Formula, Symmetry, System, Theory, Remark, Result, expt.
GeSi3, P-4m2, (101) surface, DFT-r2SCAN, may be polar, surface energy 1.5 J/m2, -
NaAg3Hg2Ge2S8, P-4, -, DFT-r2SCAN, -, shear modulus 13 GPa; Young's modulus 35 GPa, -
Ti3SnO, Cmcm, -, DFT-r2SCAN, -, density 6.24 g/cm³; energy above competing phases 59 meV/atom; cohesive energy 5.34 eV/atom; states at Fermi level 0.69 per eV per atom, -
Na26Li2Mg24RhBi25, P2, -, DFT-r2SCAN, -, volume 28 Å³/atom, -
Hf5Sb3, I4/mcm, -, DFT (LDA), -, volume 21 Å³/atom, -
Ag2HgSnTe4, I-4, -, r2SCAN+rVV10, -, net magnetic moment 0.0 μB/atom, -
AgBiS2, P4/mmm, -, r2SCAN+rVV10, -, density 7.22 g/cm³; energy above competing phases 102 meV/atom; cohesive energy 3.20 eV/atom; states at Fermi level 0.19 per eV per atom, "AgBiS2 (matildite, P-3m1): density 6.9 g/cm³"
Eu2Pd3Ag14 (12-32) surface, R-3m, -, DFT-r2SCAN, -, surface energy 1.0 J/m2, -
Ga3RhO6, P21/m, -, DFT-r2SCAN, -, bulk modulus 182 GPa, -
Y8PdIn7O24, P-1, -, r2SCANh, -, volume 13 Å³/atom, -
cobalt pentlandite (Co9S8), -, -, r2SCAN+rVV10, -, density 5.76 g/cm³; cohesive energy 4.54 eV/atom; states at Fermi level 0.313 per eV per atom, "density 5.34 g/cm³ (pentlandite, X-ray cell), cohesive energy 4.23 eV per atom"
Cu4Sn3Sb, P3m1, element: Sn, r2SCAN+rVV10, -, range of the isomer shifts of ¹¹⁹Sn's sites 0.13 mm/s; quadrupole splitting of ¹¹⁹Sn 0.82 mm/s, -
GeSb4Se7, P-3m1, -, optB86b-vdW, -, net magnetic moment 0.0 μB/atom, -
HfV2O7, Pa-3, -, DFT-r2SCAN, -, formation energy -2.9 eV/atom, -
Zr3Al2Ge, Cmcm, -, DFT-r2SCAN, -, volume 20 Å³/atom, -
Cs6Rb8Si4Te3F24, R-3m, -, DFT-HSE06, -, calculated band gap 3.1 eV, -
Ta2WS6, C2/m, -, DFT-r2SCAN, -, volume 20 Å³/atom, -
Y4Ru3Pt9, Pm-3m, -, DFT-r2SCAN, -, density 14.72 g/cm³; energy above competing phases 193 meV/atom; cohesive energy 6.16 eV/atom; states at Fermi level 0.54 per eV per atom, -
Rb2CdBr2F2, I4/mmm, -, r2SCAN+rVV10, -, density 4.62 g/cm³; energy above competing phases -9 meV/atom; cohesive energy 3.34 eV/atom, -
Mo2ZnB2, P4/mbm, -, DFT-r2SCAN, -, net magnetic moment 0.0 μB/atom, -
Lu20Pa3HfZrAl15C32, P1, (001) surface, DFT-r2SCAN, -, adsorption energy of whole CH4 in r2SCAN -0.29 eV, -
YRh3Si7, R-3c, -, DFT-r2SCAN, -, shear modulus 110 GPa; Young's modulus 271 GPa, -
MnFeCo2 (1 0 1) surface, P4/mmm, -, DFT-r2SCAN, -, surface energy 2.6 J/m2, -
PtSn4Te2, P-3m1, -, DFT-r2SCAN, -, formation energy -0.2 eV/atom, -
Li2Hg3Cd6GeTe4Se8, P-4, -, r2SCAN+rVV10, -, volume 29 Å³/atom, -
Sr7PtSn8O24, P4mm, -, DFT-r2SCAN, -, density 6.63 g/cm³; energy above competing phases 57 meV/atom; cohesive energy 5.10 eV/atom, -
SrCa2ONF, Pnma, -, DFT-HSE06, -, formation energy -2.3 eV/atom, -
Ca2La4CoGe5 (0 0 1) surface, P21/m, -, RPBE, "on (001), next to Co and La", barrier to splitting adsorbed N2 in RPBE 1.18 eV, -
AlTi3O8, P-4m2, -, r2SCAN+U, -, bulk modulus 191 GPa, -
TaOBr3, C2/m, -, r2SCAN+rVV10, -, density 5.62 g/cm³; energy above competing phases -8 meV/atom; cohesive energy 4.78 eV/atom, -
Ba2BS6, P21/c, -, r2SCAN+rVV10, -, formation energy -1.3 eV/atom, -
α-PtO2 (0001) surface, P-3m1, -, DFT-r2SCAN, -, surface energy 0.1 J/m2, -